compound, space group, case, theory, remark, result
gaseous Ni(PF3)4, -, "p = 10 Pa, p(N2) = 100 Pa", unimolecular rate theory on PBE0-D3(BJ), the same calculation in ωB97M-V missed its lab check on main-group rates, log10 of an upper bound on the total one-step unimolecular decomposition rate in s⁻¹ (100 °C) -1.0; log10 of an upper bound on the total one-step unimolecular decomposition rate in s⁻¹ (200 °C) 3.4; temperature at which an upper bound on the total one-step unimolecular decomposition rate reaches 0.01 s⁻¹ 85 °C
Mo3Al, "Pm-3n, no. 223", substitutional Be on the Al site, r2SCAN, -, Bader charge of Be 0.71 e; magnetic moment of Be 0 μB; relaxation volume -4.5 Å³; shortest Be-Mo distance 2.72 Å
Ta(CH3O)5 adsorbed on the N-terminated (10-11) surface of ε-TaN, -, -, optB88-vdW//rev-vdW-DF2, "the same calculation in rev-vdW-DF2 missed its lab check; some starts fell apart, so it may be short-lived", "adsorption energy (negative if bound) -4.81 eV; formation energy (against Ta(s), CH4(g), H2O(g) and H2(g)) -3.32 eV"
"initially bare wurtzite ZnO(10-10), after adsorbing 4.5 H per nm²", -, "removal of one surface atom as H2O(g), 1.34 nm² cell", r2SCAN+rVV10, not checked against measurements; an upper bound, "removal energy (at the easiest site found, with any ligands taken from the surface) 1.28 eV"
"perovskite SrTiO3:In,Nb (1 In_Ti + 1 Nb_Ti per 8 f.u.)", -, "most favorable arrangement found, cell and ions relaxed, space group P1, referred to pseudo-cubic axes a ≤ b ≤ c", LDA, "not checked against measurements; the cell is polar, so this may be a frozen ferroelectric's response; omits the quantum motion that keeps real SrTiO3 non-polar; includes local shifts around the defects", ionic polarization from formal charges 9.2 μC/cm²
amorphous SiOCN containing 11 atomic percent hydrogen (modeled as Si40O40N18C10H14), -, "reaction Si-O + HBr → Si-Br + H-O of one molecule with one Si-O bond, attack on the Si of an SiO4 unit at one 1.63 Å bond chosen for a low saddle point, leaving O shared by 2 Si with a bridging angle of 156°", r2SCAN on r2SCAN+rVV10 geometries, the same calculation in r2SCAN+rVV10 missed its lab check on reaction energies; the glass is a bond-switching model, "reaction energy (from the free gas and the empty glass, negative if favourable) 0.37 eV"
(100) face of bare copper, -, "ordered monolayer of the amine C10H6F17N (R-NH2 → RNH2*, R = 1H,1H,2H,2H-perfluorodecyl), 1-molecule cell, 2.63 molecules/nm²", optB88-vdW on rev-vdW-DF2 geometries, not checked against measurements; noisy by about 0.05 eV, work function of the uncoated surface 4.85 eV
diffusion of the interstitial B along the (113) twin boundary in C54 TiSi2, -, with a the shortest axis and c the longest, PBEsol, not checked against measurements, "migration barrier (along [1-10]) 1.40 eV; migration barrier (in the plane, perpendicular to [1-10]) 1.69 eV; migration barrier in the easiest direction minus the bulk's -0.35 eV; migration barrier in the easiest direction minus the bulk's, plus the segregation energy -1.21 eV"
ZnF2(110), -, "ligand transfer F* + SiBr4 → Br* + SiFBr3, which hands Br to a top Zn atom (originally bonded to 5 F), 1.65 nm² cell", transition-state theory on ωB97M-V//r2SCAN+rVV10, r2SCAN+rVV10 missed its lab check on barriers, "log10 of the rate of crossing the barrier in s⁻¹ (from the gas at 1 Torr, per free site, 150 °C) 2.2; log10 of the rate of crossing the barrier in s⁻¹ (from the gas at 1 Torr, per free site, 250 °C) 1.8; log10 of the rate of crossing the barrier in s⁻¹ (from the gas at 1 Torr, per free site, 350 °C) 1.6; log10 of the rate constant of crossing the barrier in s⁻¹ (from the adsorbed state, 150 °C) 4.8; log10 of the rate constant of crossing the barrier in s⁻¹ (from the adsorbed state, 250 °C) 6.2; log10 of the rate constant of crossing the barrier in s⁻¹ (from the adsorbed state, 350 °C) 7.2"
WC, "P-6m2, no. 187", "chromium impurity atoms dissolved, chemical-potential range limited by precipitation of the pure elements or by vacancies forming spontaneously, without other compounds as competing phases", RPBE on r2SCAN geometries, not checked against measurements, "equilibrium activation energy of diffusion as an interstitial, from its most stable site (W-rich) 9.46 eV; equilibrium activation energy of diffusion as an interstitial, from its most stable site (C-rich) 9.86 eV"
"W_Mo in freestanding 1L MoS2 (2H phase, biaxial strain ε = +2%)", -, -, HSE06, "such sites, shapes and spins missed their lab check", "net spin moment (charge 0) 0.0 μB; distance from the W atom to its nearest neighbour, S (charge 0) 2.40 Å; Bader charge of the W atom (charge 0) 1.54 e"
HF2⁻-induced splitting of the Si–Si linkage in SiHF2-SiH3 (a molecular model of silicon) in water with NH4⁺ present, -, "associative mechanism, not the lowest pathway located, 3 additional explicit waters, preformed etchant complex at 1 mol/L", r2SCAN-D4/SMD//B3LYP-D4, this method missed its lab check, Gibbs energy barrier at 25 °C (largest rise from the reactants or any minimum reached first) 57.3 kJ/mol
trigonal YOF, -, substitutional Pd on the Y site, r2SCAN with HSE06 band edges, less sure for a partly filled d or f shell; a charge may not be stable; the host's gap may be too narrow, transition level above valence band (+1/0) 1.66 eV; transition level below conduction band (+1/0) 4.98 eV; transition level above valence band (0/-1) 1.78 eV; transition level below conduction band (0/-1) 4.86 eV
baddeleyite-type HfO2, -, "substitutional Sn on the Hf site adjacent to substitutional W on the Hf site, charge +1, spin 1/2, about C1 symmetry, nucleus: W with 7 O at 1.93 to 2.21 Å, part of the defect and with the most spin", DD-PBE0 on HSE06 geometries, "transition-metal guests' couplings missed their lab check; much of the isotropic part may be the PAW potential's error; the PAW potential made test molecules' isotropic parts too large; the orbital term is left out, and may be large; the isotropic part lacks core polarization", isotropic ¹⁸³W hyperfine coupling a -198 MHz
Co2Si, "Pnma, no. 62", "atomic site-swapping disorder, chemical long-range order 0.91 (1 ordered, 0 random), spin-polarized from a ferromagnetic start", PBEsol, -, "root-mean-square displacement of the atoms from their lattice sites 0.08 Å; largest principal strain against the perfect crystal at equal volume (in any cell, uncertain by up to 2 points) 0.9 %"
the reaction CH3CH2I* → CH3CHI* + H* on Ir(111) precovered with 2.9 PF3 per nm², -, 1.03 nm² cell, RPBE//rev-vdW-DF2, an adsorbed state may be short-lived; further bonds break past the saddle, reverse activation barrier from the separately adsorbed products 0.65 eV